Calculated properties

| Crystal | Space group | Case | Method | Remark | Result |
|---|---|---|---|---|---|
| NiRuY₂Zn | #44 | (001) in-plane biaxial strain of -2% | r2SCAN | - | density of states within about 0.2 eV of the Fermi level 0.571 states/eV per atom; energy relative to the unstrained cell 7.298 meV/atom; mean in-plane stress, positive in tension -3.265 GPa |
| NbPd4 | I4/m | -1.5% biaxial strain in the (001) plane | LDA | - | density of states within about 0.2 eV of the Fermi level 0.827 states/eV per atom |
| WAs2 | C2/m | +1% biaxial strain in the (001) plane | optB86b-vdW | - | density of states within about 0.2 eV of the Fermi level 0.417 states/eV per atom |
| GaSbV₆ | #200 | with the lattice vectors of V₆SnSb | r2SCAN | - | density of states within about 0.2 eV of the Fermi level 1.494 states/eV per atom |
| Cu₂MgSr | #194 | with the lattice vectors of MgLaCu₂ | r2SCAN | - | density of states within about 0.2 eV of the Fermi level 0.444 states/eV per atom |
| AuPdSb | #216 | - | PBEsol | - | density of states within about 0.2 eV of the Fermi level 0.458 states/eV per atom; mean Fermi velocity 8.082 10⁵ m/s |
| AsSiTe₂Zr₂ | #115 | (001) biaxial strain, ε∥ = +2.25%, ε⊥ = 0 | BEEF-vdW | - | density of states within about 0.2 eV of the Fermi level 0.251 states/eV per atom; energy relative to the unstrained cell 12.52 meV/atom; mean in-plane stress, positive in tension 3.597 GPa |
| Al₂AsIn₃N₄ | #160 | - | rVV10 | doubtful | density of states within about 0.2 eV of the Fermi level 0.055 states/eV per atom |
| Cd₃Ti₄ | #191 | - | PBEsol | - | density of states within about 0.2 eV of the Fermi level 1.237 states/eV per atom; spin polarisation near the Fermi level -9.85 %; shear modulus (Hill average) 50.00 GPa; Young's modulus (Hill average) 129.9 GPa; elastic constant C11 183.1 GPa; elastic constant C12 69.58 GPa |
| ScRh2NiB | P4/mmm | - | HSE06 | - | density of states within about 0.2 eV of the Fermi level 0.038 states/eV per atom; shear modulus (Hill average) 98.20 GPa; Young's modulus (Hill average) 254.3 GPa; elastic constant C11 404.3 GPa; elastic constant C12 131.7 GPa; elastic constant C13 107.2 GPa |
| AuTi₃ | #123 | (001) in-plane biaxial strain of +2% | SCAN | - | density of states within about 0.2 eV of the Fermi level 0.978 states/eV per atom; mean Fermi velocity 2.274 10⁵ m/s |
| CaRh₃Sc₂ | #123 | with the lattice vectors of CaSc₂Pt₃ | PBEsol | - | density of states within about 0.2 eV of the Fermi level 0.398 states/eV per atom |
| Cu₂HfTi₃ | #123 | with the lattice vectors of Sc₃HfCu₂ | r2SCAN | - | density of states within about 0.2 eV of the Fermi level 1.028 states/eV per atom; spin polarisation near the Fermi level 2.91 %; largest spin moment on one atom 1.010 μB; Drude plasma energy (mean over directions) 2.946 eV; Drude plasma energy (in the basal plane) 3.242 eV; Drude plasma energy (along c) 2.240 eV |
| ZrPtZn | Cmcm | - | PBEsol | - | density of states within about 0.2 eV of the Fermi level 0.523 states/eV per atom; shear modulus (Hill average) 53.86 GPa; Young's modulus (Hill average) 145.8 GPa; Drude plasma energy (mean over directions) 4.514 eV; resistivity times mean free path, ρλ (mean over directions) 11.71 10⁻¹⁶ Ω m²; Poisson's ratio (Hill average) 0.354 |
| Ru₂VZn | #225 | 10 GPa | MS2 | - | density of states within about 0.2 eV of the Fermi level 0.831 states/eV per atom; mean Fermi velocity 3.424 10⁵ m/s |
| Ge₂Si₂TiW | #22 | - | r2SCAN+SOC | - | density of states within about 0.2 eV of the Fermi level 0.336 states/eV per atom |
| CuGaW2O6 | R3 | +1.6% biaxial strain in the (0001) plane | HSE06 | - | density of states within about 0.2 eV of the Fermi level 0.405 states/eV per atom; energy relative to the unstrained cell 4.923 meV/atom; mean in-plane stress, positive in tension 4.516 GPa |
| BaAgGe3 | I4mm | - | MS1 | - | density of states within about 0.2 eV of the Fermi level 0.226 states/eV per atom |
| MgHf2In | Fm-3m | - | LDA | - | density of states within about 0.2 eV of the Fermi level 0.880 states/eV per atom; mean Fermi velocity 3.179 10⁵ m/s; elastic constant C11 90.63 GPa; elastic constant C12 111.5 GPa; elastic constant C44 76.67 GPa |
| Ni₅Pt | #187 | (0001) in-plane biaxial strain of +1.5% | r2SCAN | - | density of states within about 0.2 eV of the Fermi level 1.151 states/eV per atom; spin polarisation near the Fermi level -72.89 % |
| FeNbTa | #74 | - | LDA | - | density of states within about 0.2 eV of the Fermi level 1.104 states/eV per atom |
| Al₃CuPd₂Zr₃ | #189 | - | HSE06 | - | density of states within about 0.2 eV of the Fermi level 0.356 states/eV per atom |
| Cu2AgAl3 | P4/mmm | - | r2SCAN | - | density of states within about 0.2 eV of the Fermi level 0.313 states/eV per atom; Drude plasma energy (mean over directions) 7.401 eV; Drude plasma energy (in the basal plane) 7.432 eV; resistivity times mean free path, ρλ (mean over directions) 9.298 10⁻¹⁶ Ω m²; resistivity times mean free path, ρλ (in the basal plane) 9.115 10⁻¹⁶ Ω m² |
| AgAlCu | #9 | - | HSE06 | - | density of states within about 0.2 eV of the Fermi level 0.255 states/eV per atom |